First-principles data

Task: estimate the harmonic transition-state theory on r2SCAN+rVV10//rev-vdW-DF2 result for the reaction CH3CCH* → CH2CCH* + H* on Al/Ir-terminated IrAl(110) (remark: the same calculation in rev-vdW-DF2 missed its lab check on barriers).
Answer: log10 k_fwd (s⁻¹) at 200 °C 3.1, log10 k_fwd (s⁻¹) at 300 °C 4.8, log10 k_fwd (s⁻¹) at 400 °C 6.0, log10 of the reverse rate constant in s⁻¹ at 300 °C, per site at unit coverages 3.2 and reactive sticking coefficient at 300 °C (log10) 0.0

Task: estimate the r2SCAN+rVV10+SOC result for the hydrogen adatom defect on an unsupported buckled honeycomb arsenic monolayer (remark: such values missed their lab check).
Answer: charge-state transition level (0/+) referenced to the VBM 0.55 eV, charge-state transition level (0/+) under the CBM 1.25 eV, defect level ε(+1/0) with respect to the vacuum level -5.00 eV, charge-state transition level (-/0) referenced to the VBM 1.39 eV, charge-state transition level (-/0) under the CBM 0.41 eV and defect level ε(0/-1) with respect to the vacuum level -4.16 eV

Task: estimate the a collision-limit estimate on ωB97M-V//PBE0-D3(BJ) result for the gas-phase reaction [GaH2(SH)]2 → 2 GaH2(SH) (remark: not checked against measurements).
Answer: upper bound on log10(k∞/s⁻¹) at 200 °C 5.7, upper bound on log10(k∞/s⁻¹) at 300 °C 8.0 and upper bound on log10(k∞/s⁻¹) at 400 °C 9.6

Q: What does r2SCAN on r2SCAN+rVV10 geometries give for a Mo atom (in Cl3MoO; bonded to O and 3 Cl, and to O of the surface) of reacted MoOCl4 (split into Cl3MoO (on O and Ti) and Cl (on Ti)) on bare, unpassivated (101) surface of the anatase polymorph of TiO2 (at a coverage of 0.86/nm²) (remark: other products may be lower; less sure, as electrons probably drifted into a level that the hole pulls down)?
A: The Mo Bader charge (core-hole state, incl. hole charge) is 2.12 e and the screening electrons gained by the adsorbate with the core hole (Bader count, which overstates charge transfer) is 0.48.

Task: estimate the r2SCAN+rVV10 result for ZrO2:Mn (Pca2₁, 6.25% cation-site substitution, 3.12% of O sites vacant for charge balance) (0 GPa, Zr30Mn2O62 quasirandom supercell, single configuration) (remark: not checked against measurements).
Answer: computed electronic band gap (counting any defect levels) 2.00 eV

Task: estimate the ωB97M-V/SMD//B3LYP-D4 result for the second transition state in the aqueous cleavage of the Si-N bond of Si(NH2)3-NH2 (a cluster model of silicon nitride) by HF2⁻ with NH4⁺ (3 further explicit waters, etchant at 1 mol/L, its parts already together, associative path; at this point: H transfer).
Answer: Wiberg bond index (WBI) for the Si-N bond to the departing group 0.60, IAO-derived charge of the silicon center 1.78 e and IAO charge on the leaving N -0.89 e

Task: estimate the transition-state theory on HSE06-D3(BJ)//r2SCAN+rVV10 result for tricarbonyl(trimethylenemethane)ruthenium adsorbed on amorphous Si3N4 functionalized with fluorine at 4.3 atoms/nm² and NH at 4.3 groups/nm² (simulation cell cross-section 1.16 nm²) (remark: not checked against measurements; one patch of a glass that a learned potential made; the slab has a lower form).
Answer: E_a(molecular desorption, 250 °C) in the Arrhenius rate law 0.66 eV, log10 of the rate coefficient for molecular desorption in s⁻¹ at 150 °C 9.3, log10 of the rate coefficient for molecular desorption in s⁻¹ at 250 °C 10.8, log10 of the rate coefficient for molecular desorption in s⁻¹ at 350 °C 11.8 and log10 of the rate coefficient for molecular desorption in s⁻¹ at 450 °C 12.5

Task: estimate the optB88-vdW//r2SCAN+rVV10 result for the reaction Ru(C6H6)(chd) → Ru(chd)* + C6H6* (Ru(C6H6)(chd) = (benzene)(1,3-cyclohexadiene)ruthenium) on bare Ru(0001) surface (simulation cell cross-section 1.01 nm²) (remark: r2SCAN+rVV10 missed its lab check on barriers; a higher saddle may lie on the way; crowded by its periodic images; the adsorbed molecule has a nearly broken bond; the saddle covers only part of the step).
Answer: surface reaction barrier starting from the adsorbed state 0.84 eV

Q: What does ωB97M-V//r2SCAN+rVV10 give for tricarbonyl(1,3-cyclohexadiene)ruthenium adsorbed on amorphous SiO2 with 2.1 OSiMe3 and 2.1 OH per nm² (molecularly adsorbed at 0.69 per nm²) (remark: not checked against measurements; one small patch, and a learned potential made the glass; the surface is metastable, as it has a lower form)?
A: The E_slab+ads − E_slab − E_ads,free is -0.85 eV.

Task: estimate the LDA on PBEsol geometries result for random substitution of cobalt by phosphorus in cobalt (space group P63/mmc) (c = 3.1/100 per lattice site, FM starting guess).
Answer: N(E_F) 0.89 states/(eV atom)

Q: What does r²SCAN give for (Mg, Si)-codoped w-AlN with Mg on 8.33% and Si on 8.33% of cation sites (film orientation (0001), -3% biaxial strain, Al40Mg4Si4N48 simulation cell, one quasi-random structure) (remark: the same calculation in r2SCAN+rVV10 missed its lab check)?
A: The ε_∞,⊥ is 4.14 and the ε_∞,∥ is 4.41.

Task: estimate the r2SCAN+rVV10 result for a Hf atom (bonded to 4 Cl, and to 2 O of the surface) of intact adsorbed HfCl4 on ZrO2(-111) (monoclinic, hydroxylated, bridging OH at 4.5 nm⁻²) (at a coverage of 0.75/nm²) (remark: a bond of the surface opens).
Answer: smallest bond length d(Hf–Cl) 2.37 angstrom, Hf-Cl bond length (max) 2.55 angstrom, shortest adsorbate–surface Hf–O distance 2.09 angstrom, longest Hf–O bond length to the surface 2.10 angstrom and height above the topmost non-hydrogen atom of the adsorbate-free surface 1.4 angstrom

Q: What does PBEsol on r2SCAN+rVV10 geometries give for Ca_Al at the 180° (11-20) domain wall in wurtzite AlN (armchair inversion domain boundary, supercell charge -1, wall cross-section 107 Å² per defect, wall advancing without bending) (remark: not checked against measurements)?
A: The domain-wall propagation barrier in the absence of the defect, at equal wall area is 1.873 eV.

Q: What does a mean-field microkinetic model on rev-vdW-DF2 (worse than guessing on published processes) give for thermal atomic layer deposition of Mo on Mo(110) from MoO2I2 and (CH3)3CNH2, with MoO2I2 dosed first (doses: 10 Pa for 2 s then 100 Pa for 10 s, with 5 s purges) (remark: this model missed its lab check; saturation is unsure, as dense layers rebuild the surface; no growth of Mo; that may be false, as this functional puts deposition too far uphill)?
A: The net growth per cycle of molybdenum at a deposition temperature of 100 °C is 0.00 atoms/nm² and the net growth per cycle of molybdenum at a deposition temperature of 300 °C is 0.00 atoms/nm².

Task: estimate the RPBE result for the Al adatom on Al/La-terminated C15 Al2La(111) (top atoms shifted to the lowest form found in the cut's own cell) (remark: not checked against measurements).
Answer: effective formation energy for the stoichiometric composition of the bulk at 300 °C, relative to that bulk 0.41 eV

Q: What does ωB97X-D3(BJ) give for the reactant complex of the gas-phase oxidative addition Ru(tmm)(CO)2 + NH3 → RuH(NH2)(tmm)(CO)2 (singlet; tmm: trimethylenemethane)?
A: The scissile N–H bond distance is 1.01 angstrom, the N-H MBO (bond broken on reaction) is 0.97, the r(Ru–N) for the bond made in the reaction is 2.21 angstrom, the Ru–N Mayer BO (bond made in the reaction) is 0.36, the r(Ru–H) for the bond made in the reaction is 2.72 angstrom and the Ru–H Mayer BO (bond made in the reaction) is 0.00.

Task: estimate the r2SCAN ΔSCF on r2SCAN+rVV10 geometries result for a surface Ga atom (bonded to 5 O; 4.1 Å below the adsorbate-free surface's top heavy atom) beside reacted GaMe3 (split into C2H6Ga (on O) and CH3 (on Ga)) on clean amorphous InGaZnO4 surface (at a coverage of 0.86/nm²) (remark: its lab check passed, but had no case like this; one small patch, and a learned potential made the glass; its calibration, in a metal, may not carry over; other products may be lower).
Answer: Ga 2p3/2 binding energy (referenced to the vacuum level of the adsorbate-free surface, calibrated to one measured line) 1123.22 eV

Task: estimate the r²SCAN result for the ruthenium vacancy defect at the (001)-oriented surface of Os2Al3-type Ru2Al3 terminated by aluminum atoms (non-reconstructed surface, lowest-γ termination) (remark: this method missed its lab check on pure metals' adatoms; uses lower magnetic states in which it wasn't relaxed).
Answer: barrier height for migration 3.12 eV and activation energy for diffusion (formation + migration), stoichiometric crystal at 300 °C 4.68 eV

Q: What does rev-vdW-DF2 give for CH3C(CH2)NCHCNC* on the Ni-terminated δ-Ni2Si(100) surface (axes b < a < c) (remark: this method missed its lab check)?
A: The formation energy w.r.t. CH4(g) + NH3(g) + H2(g) is 7.86 eV.

Q: What does r2SCAN with HSE06 band edges + a polaron self-interaction correction give for Be substituting for Al (Be_Al) in corundum (alumina) (remark: this method missed its lab check on levels)?
A: The ZPL energy for electron capture by the 0 charge state is 5.99 eV, the E_rel (e⁻ capture at q = 0) is 1.43 eV, the mean phonon energy ħω for electron capture at q = 0 is 79 meV, the Huang–Rhys factor S (lower bound, electron capture, q = 0) is 18.0, the classical barrier for nonradiative electron capture in the 0 charge state is 3.62 eV and the emission bandwidth at 300 K for electron capture by a center of charge 0 is 0.83 eV.

Task: estimate the r²SCAN result for substitutional Te (Te_Si) in diamond cubic silicon (N↑ − N↓ equivalent to 0 μB at q = +2 and 1 μB at q = +1) (remark: such barriers missed their lab check, and real ones can be far lower).
Answer: non-radiative electron-capture barrier by Marcus theory, starting from charge state +2 1.30 eV, ΔE_b for hole capture, q = +1 (classical, from potential energy curves along the configuration coordinate) 1.06 eV and ΔE_b for h⁺ capture (Marcus), initial charge state +1 1.39 eV

Q: What does ωB97M-V//ωB97X-D3(BJ) give for gas-phase negative ion formation via e⁻ + CoOI2 → CoOI⁻ + I (remark: not checked against measurements; a ground state's spin is unsure)?
A: The thermochemical threshold E_th(0 K) is -2.41 eV.

Q: What does rev-vdW-DF2 give for NiO(dmap) adsorbed on Ni(111) (dmap: 1-dimethylamino-2-propoxide)?
A: The shortest bond from adsorbate Ni to surface Ni is 2.28 angstrom, the shortest adsorbate-to-substrate O–Ni bond distance is 1.87 angstrom, the longest carbon-carbon bond length in the adsorbate is 1.53 angstrom, the r_max(Ni–O), adsorbate-internal bonds is 1.86 angstrom, the C–O bond length in the adsorbate is 1.43 angstrom and the Ni–N bond length in the adsorbate is 2.01 angstrom.

Task: estimate the optB88-vdW//rev-vdW-DF2 result for hydrogen abstraction from Ti(CH3CH(CH2)CH3)F3* by the Al-terminated Al3Ti(110) surface to form Ti(CH3C(CH2)CH3)F3* and H* (remark: this method puts whole depositions too far uphill).
Answer: reaction energy E_rxn, non-interacting separate adsorbates 0.48 eV

Task: estimate the r²SCAN result for paired Lu and Si vacancies in lutetium monosilicide (space group Cmcm) (remark: not checked against measurements).
Answer: binding energy for Si vacancy and Lu vacancy (positive means attraction) 0.75 eV

Task: estimate the PBEsol ΔSCF on HSE06 geometries result for an O atom (bonded to 2 Si at 1.63 Å with an angle of 130°; 5.9 Å into the amorphous SiO2 from the interface) in a stack of amorphous HfO2 on amorphous SiO2 (remark: atoms' shifts narrowly missed their lab check; one small model of the interface; includes this model's interface dipole).
Answer: ΔE_B(O 1s) referenced to the average line position inside the a-HfO2 layer 1.81 eV, initial-state (IS) term of the O 1s core-level shift (CLS) with the mean line inside the amorphous HfO2 taken as zero 0.22 eV and total minus initial-state O 1s core-level shift (both relative to the mean line inside the amorphous HfO2) 1.59 eV

Task: estimate the GGA-PBEsol result for Ni migration by the vacancy mechanism in wurtzite ZnO (space group P63mc) (path: the lowest for long-range travel within one plane, on Zn's site, paired with a vacancy of Zn, charge -2) (remark: a rival form or path lies close; the supercell may bias an open shell's anisotropy; not checked against measurements).
Answer: lowest principal value of the elastic dipole difference, saddle point minus orientation-averaged ground state (positive = expansive) -9.4 eV, ΔP_2 (ΔP_1 ≤ ΔP_2 ≤ ΔP_3), principal values of the saddle-point elastic dipole minus the orientation-averaged ground-state dipole, positive = expansive -4.0 eV and largest principal value of the saddle-point elastic dipole tensor relative to the orientationally averaged ground-state dipole tensor (positive for lattice expansion) -2.3 eV

Q: What does HSE give for monoclinic (P21/c) ZrO2 with Lu on 6.25% of the cation sites and Nb on 6.25% of the cation sites (stress-free, one quasi-random Zr28Lu2Nb2O64 cell) (remark: not checked against measurements)?
A: The computed electronic band gap (counting any defect levels) is 4.65 eV.

Task: estimate the ωB97X-D3(BJ) result for gaseous ZrOCl2⁻ (doublet, anion of: dichlorooxozirconium).
Answer: zero-point energy E_ZP 0.115 eV

Task: estimate the HSE06 (relaxed in HSE06) result for a-In-Ga-Zn-O (In:Ga:Zn = 10:1:1) containing an H_i defect (N = 177 atoms, sample 1) (remark: a learned potential made the glass; not checked against measurements; the RPA puts such levels lower in energy).
Answer: (+1/-1) CTL below the CBM (minimum-energy site for each charge, hydridic H only at -1) -1.36 eV and trap depth below E_C of the (+1/-1) level, with the energetically preferred site taken for each charge -1.08 eV

Q: What does GGA-PBEsol give for the Au surface vacancy on P21/m AuAl(10-1) with Al/Au termination (ideally cleaved surface, lowest-energy termination, cell angle β = 92°) (remark: the same calculation in r2SCAN missed its lab check on pure metals' adatoms; a lower path may exist; this ideal face wouldn't be stable in equilibrium)?
A: The migration energy E_m for motion along [010] is 0.55 eV, the Q_∥ (E_f + E_m) for diffusion parallel to [010], stoichiometric crystal at 300 °C is 1.07 eV, the hopping barrier across [010] is 1.04 eV and the diffusion activation energy normal to [010], including the defect formation energy, for the stoichiometric crystal at 300 °C is 1.56 eV.

Q: What does RPBE//rev-vdW-DF2 give for the loss of one F atom from adsorbed SiHF to the Ir(211) surface, leaving SiH* and F* (remark: not checked against measurements)?
A: The reaction energy E_rxn, non-interacting separate adsorbates is 0.09 eV.